DFT results

[BEEF-vdW on rev-vdW-DF2 geometries] Si(111), with one H on each top Si atom, ordered monolayer of the alkene C6H12 (Si-H* + R-CH=CH2 → Si-CH2CH2R*, R = butyl), 5.21 molecules per nm², 2 per cell (remark: this kind of calculation missed its lab check; such changes were mostly too negative): ΔΦ (vacuum level shift, no band bending) = -0.89 eV
[optB88-vdW//rev-vdW-DF2] BH2 adsorbed on Rh(111) already carrying 6.0 Cl adatoms per square nanometre, 1.01 nm² of surface per periodic cell (remark: the same calculation in rev-vdW-DF2 missed its lab check on clean surfaces): energy of formation from BH3(g) and H2(g) = -1.85 eV, change in adsorbate binding energy from the clean surface (positive = weakened, negative = strengthened) = 0.26 eV
[RPBE//r²SCAN+rVV10] Ta(110) with 3.3 Cl/nm² on the terrace, etch step *TaCl + *Cl → TaCl2(g) (the Ta is an adatom, and takes Cl from the terrace), simulation cell with a 1.23 nm² cross-section parallel to the surface (remark: not checked against measurements; the open-shell product is less sure): overall activation barrier including product desorption (maximum energy increase from any state to a subsequent one) = 4.41 eV
[B3LYP-D4/C-PCM with no outer waters] aqueous [Sb(C6H4O2)(OH)(H2O)], seesaw, singlet, ligand bound by 2 phenolic O; ligand, in any protonation state: catecholate: max. harmonic vib. freq. = 3821 cm⁻¹
[LAK on r²SCAN geometries] InGaZnO4 in the amorphous phase, Ga atom (bonded to 4 O; 3.67 Å from the defect) at an O vacancy (charge 0; the missing O was bonded to 1 In and 3 Zn; nearest metals Zn at 1.6 Å, Zn at 1.8 Å, In at 1.9 Å, Zn at 2.5 Å and Ga at 3.3 Å) (remark: such values missed their lab check; a learned potential made the glass): ⁷¹Ga quadrupolar coupling constant C_Q = 12.6 MHz
[r²SCAN+rVV10//rev-vdW-DF2] Ru(Me-amd)(CO) adsorbed on Ru(10-11), Me-amd: N,N'-dimethylacetamidinate (remark: the same calculation in rev-vdW-DF2 missed its lab check; close to its periodic image, so may depend on the cell's size): formation energy referenced to solid Ru and gas-phase CH4, NH3, H2O and H2 = 4.11 eV
[scalar-relativistic r²SCAN] free pair of neutral germanium and rubidium atoms, pair potential normalized to the Coulomb repulsion of the bare nuclei, lowest electronic state obtained (remark: not checked against measurements): V(r)/[Z₁Z₂e²/(4πε₀r)] at a separation of 0.7 Å = 0.0244, V(r)/[Z₁Z₂e²/(4πε₀r)] at a separation of 0.8 Å = 0.0165, V(r)/[Z₁Z₂e²/(4πε₀r)] at a separation of 0.9 Å = 0.0117, V(r)/[Z₁Z₂e²/(4πε₀r)] at a separation of 1 Å = 0.00849, V(r)/[Z₁Z₂e²/(4πε₀r)] at a separation of 1.1 Å = 0.00627, V(r)/[Z₁Z₂e²/(4πε₀r)] at a separation of 1.2 Å = 0.00464
[B3LYP-D4/C-PCM] second transition state in the aqueous cleavage of the Al-O bond of Al(OH)F(H2O)-OAl(OH)2(H2O) (a cluster model of Al2O3) by H2O2 (keeping its O-O bond), 3 further explicit waters, etchant at 1 mol/L, a path on which the metal first binds the new group; at this point: 3 H transfers: internuclear distance of the scissile Al–O bond to the leaving group = 1.925 Å, imaginary frequency magnitude = 783 cm⁻¹
[r²SCAN-D4/SMD//B3LYP-D4 with 12 explicit outer waters] aqueous equilibrium [CeF5(H2O)2]⁻ + F⁻ ⇌ [CeF6]²⁻ + 2 H2O (remark: the same calculation in ωB97M-V/SMD missed its lab check; the method's mean absolute error on like measurements is 1.9 log units): base-10 logarithm of the binding constant K at 25 °C = -1.8
[RPBE//rev-vdW-DF2] the reaction SiCH2CHCH2* → CH2CHCH2* + Si* on Si-terminated IrSi(011) (axes b < a < c) (remark: not checked against measurements): reaction energy E_rxn, non-interacting separate adsorbates = 0.20 eV
[rev-vdW-DF2//r²SCAN+rVV10] clean Si(001)-(2×1) under −3.0% biaxial strain, reaction P (second layer) + Si (top layer) → P (top layer) + Si (second layer) (direct exchange between the top two layers; the two bonded atoms swap places directly, with no adatom or vacancy to help), cell cross-section 2.22 nm² parallel to the surface (remark: not checked against measurements): activation energy = 1.10 eV, activation energy for the back reaction = 1.67 eV
[PBEsol ΔSCF on r²SCAN+rVV10 geometries] bare (110) face of RuAl, C atom (in CO; bonded to O, and to 2 Ru and Al of the surface) of reacted Mo(CO)6 (split into C5MoO5 (on Al and Ru) and CO (on Al and Ru)), surface coverage 1.00 nm⁻² (remark: its lab check passed, but had no case like this; other products may be lower): C 1s binding energy (referenced to the Fermi level, calibrated to one measured line) = 285.63 eV
[r²SCAN+rVV10] Al adatom on free-standing monolayer GaS (remark: such values missed their lab check): acceptor level (0/−1) above Ev = 2.27 eV, acceptor level (0/−1) below Ec = 0.53 eV, defect level ε(0/-1) with respect to the vacuum level = -4.22 eV
[optB88-vdW//rev-vdW-DF2] loss of a C atom from CHCC* to the Ir(211) surface, leaving CHC* + C* (remark: the same calculation in rev-vdW-DF2 missed its lab check): Ea from the adsorbed reactant = 1.13 eV
[PBEsol] As1 Ga1, Ge–vacancy pair moving on the Ga sublattice, path: the lowest for long-range travel, charge -2 (remark: the same calculation in r2SCAN missed its lab check): lowest eigenvalue of the saddle-point elastic dipole tensor relative to the orientation-averaged ground state (positive for lattice expansion) = -8.8 eV, middle principal value of the elastic dipole difference between the transition state and the orientational average of the ground state, positive for expansion = 3.4 eV, largest principal value of the saddle-point elastic dipole tensor relative to the orientationally averaged ground-state dipole tensor (positive for lattice expansion) = 7.6 eV
[PBEsol + defect scattering theory] Ni2Al3 (P-3m1), C on Al's site, the 1a Al site (remark: not checked against measurements): orientationally averaged specific residual resistivity (dilute limit) = 10.8 μΩ cm per at.%
[ωB97M-V/SMD//B3LYP-D4] the second intermediate in the aqueous cleavage of the Si-O bond of Si(OH)3-OH by HF2⁻ with NH4⁺, 3 further explicit waters, etchant at 1 mol/L, its parts already together, associative path; at this point: adduct: Wiberg bond order (WBO) of the silicon–oxygen bond to the leaving group = 0.39, IAO charge on the central Si atom = 1.92 e, intrinsic atomic orbital (IAO) charge of the departing oxygen = -0.73 e, new-bond Si–F Wiberg index = 0.51
[harmonic transition-state theory on optB88-vdW//rev-vdW-DF2] scission of a ring bond in cyclo[CCHCH(O)CHCH]*, yielding CHCH(O)CHCHC*, on W(110) (remark: the same calculation in rev-vdW-DF2 missed its lab check on barriers): log10 k_fwd (s⁻¹) at 200 °C = 8.6, log10 k_fwd (s⁻¹) at 300 °C = 9.4, log10 k_fwd (s⁻¹) at 400 °C = 9.9, log10 of the reverse rate constant in s⁻¹ at 300 °C = 4.3
[ωB97X-D3(BJ)] gaseous GeS2, name: germanium disulfide: Hirshfeld partial charge on germanium = 0.44 e, partial charge per S atom (Hirshfeld) = -0.22 e
[r2SCAN] Se-substituted InGaZnO4 (R3m, 2.78% of the O sublattice, 1.4×10²¹ cm⁻³), crystal with Ga and Zn in separate layers, periodic array of neutral dopants, site beside 1 Ga and 3 Zn, at the undoped r2SCAN lattice, site symmetry m, no spin-orbit coupling (remark: not checked against measurements; another form is close in energy, and other methods may prefer it; the valence band edge is ill-defined): computed average position of the impurity-derived gap band with respect to the valence band top = 0.30 eV, computed bottom of the impurity band in the band gap, measured from the valence band maximum = 0.08 eV, computed E_top − E_VBM for the impurity band in the gap = 0.52 eV, degree of filling of the impurity band in the forbidden gap = 100 %, proportion of the impurity-induced gap states residing on selenium = 31 %, weight of the in-gap impurity band on the neighbors of Se = 18 %
[HSE06 ΔSCF] a-Al2O3 on (-201)-oriented β-Ga2O3, O atom (bonded to 3 Al at 1.78 to 1.84 Å; 4.6 Å from the defect's centre; 3.6 Å into the amorphous Al2O3 from the interface) at an O vacancy (charge +2; 5.4 Å into the amorphous Al2O3 from the interface) in a stack (remark: atoms' shifts narrowly missed their lab check; one small model of the interface; the glass has partly ordered; includes a wider rearrangement of the stack; atoms move off their sites): O 1s binding energy shift with respect to the same atom without the defect = 1.40 eV
[r2SCAN] polar orthorhombic (Pca21) HfO2 with Sc on 9.38% of the cation sites and P on 9.38% of the cation sites, fully relaxed (zero stress), one Hf26Sc3P3O64 SQS realization, single ferroelectric domain, Voigt axes 1 ∥ long lattice vector and 3 ∥ P counted from fluorite (remark: not checked against measurements): d31 piezoelectric coefficient = -6.6 pm/V, d32 piezoelectric coefficient = -2.2 pm/V, d15 piezoelectric coefficient = -4.1 pm/V, d24 piezoelectric coefficient = 8.8 pm/V
[HSE06] O interstitial in amorphous In-Ga-O (In:Ga = 1:2), site-averaged, Fermi level at the conduction band minimum (n-type limit), ½O2 reference (remark: a learned potential made the glass; not checked against measurements, and a related check on crystals missed): E_form, charge state 0 = 1.04 eV, E_form, charge state -2 = -1.38 eV
[LDA on r²SCAN+rVV10 geometries] a free-standing (110) film of 3 cation layers cut from α-PbO2-type (Pbcn) SnO2, indexed on a 4.7 × 5.7 × 5.2 Å cell, bare (remark: not checked against measurements): E_surf (mean of both faces) = 1.52 J m-2, ΔE vs. bulk rutile (P42/mnm) = 650.8 meV per cation, bulk energy of the corresponding polymorph with respect to rutile (P42/mnm) = 36.8 meV per cation, absolute vacuum-level difference between the two surfaces = 0.00 eV
[r²SCAN-D4/SMD//B3LYP-D4 with 12 explicit outer waters] reaction [Hf(OH)3(H2O)4]⁺ ⇌ [Hf(OH)4(H2O)2] + H2O + H⁺ in aqueous solution (remark: the same calculation in ωB97M-V/SMD missed its lab check; the method's mean absolute error on like measurements is 2.6 log units): −log Ka at 25 °C = 4.5
[scalar-relativistic ωB97M-V] an isolated pair of neutral He and Tc atoms, lowest electronic state found, classical scattering by the repulsive part of the potential, by centre-of-mass energy (remark: not checked against measurements): momentum-transfer cross section at 100 eV = 1.55 Å², momentum-transfer cross section at 300 eV = 0.801 Å², momentum-transfer cross section at 1000 eV = 0.328 Å², momentum-transfer cross section at 3000 eV = 0.115 Å²
[r2SCAN] polar orthorhombic (space group No. 29) Hf0.5Zr0.5O2 co-substituted with La (6.25% of cation sites) and Ti (3.12% of cation sites) plus compensating O-site vacancies (1.56% of O sites), cell relaxed to zero stress, single Zr15Hf14La2TiO63 SQS, all units switched together via the tetragonal structure (remark: not checked against measurements): energy barrier for polarization reversal = 31.2 meV per formula unit, end-point energy difference of the switching path (final minus initial) at fixed dopant arrangement = 8.0 meV per formula unit, half the switched polarization along c = 45.3 μC/cm²
[r2SCAN] BaIn2 (Imma), r2SCAN structure, axes a < b < c: G/A (ballistic) across (111) = 0.134 ×10¹⁵ S/m²
[r2SCAN] m-HfO2, Li interstitial paired with a substitutional N impurity at the O site, charge-state-specific ground-state geometry (remark: the pair may not be bound; the supercell may bias an open shell's anisotropy; not checked against measurements): minimum principal component of the elastic dipole tensor, charge state +3, Fermi level at the valence band maximum (positive for expansion) = 2.7 eV, middle of the three eigenvalues of the elastic dipole P, charge state q = +3, Fermi level pinned at the VBM, P > 0 for expansion = 6.9 eV, largest elastic dipole eigenvalue at charge +3, Fermi energy at the valence-band maximum (positive if the lattice expands) = 12.9 eV
[optB88-vdW//rev-vdW-DF2] the reaction CH3I* → CH3* + I* on Si-terminated TaSi2(10-12) (remark: not checked against measurements; the surface itself rearranges): reaction energy E_rxn, non-interacting separate adsorbates = -1.66 eV
[r2SCAN] amorphous In-Ga-Zn oxide (In:Ga:Zn = 4:1:1), O atom (bonded to 2 In, 1 Ga and 1 Zn; 3.68 Å from the defect) at an O vacancy holding one H (charge -1; as H on metal; the missing O was bonded to 3 In and 1 Ga; nearest metals In at 1.6 Å, In at 1.7 Å, In at 2.5 Å, In at 3.3 Å and In at 3.4 Å) (remark: not checked against measurements; a learned potential made the glass; it may ionize in a larger cell; metals trap two of the electrons, and in HSE06 such forms are almost never as stable as charge +1; without the cell's charged background, about 0.2 eV higher per unit of positive charge; with the core hole its sign may differ): ΔEB(O 1s, initial state) with respect to the pristine-film O average = 0.23 eV, initial-state ΔBE(O 1s) vs. the same atom without the defect = 0.14 eV
[DD-PBE0 on r²SCAN geometries] additional Ru atom in phosphosilicate glass (PSG) containing one P atom for every eight Si atoms, cell average, taking the minimum-energy configuration from each cell (remark: not checked against measurements; the glass is a bond-switching model; this method may prefer other sites): acceptor level (0/−1) above Ev = 7.39 eV